Simulation summary

Bi₂Sr₂Zn (Cmc2₁) by PET-OMat-S (machine-learned potential) (remark: without LO-TO splitting) → highest optical phonon frequency at Γ 140 cm^-1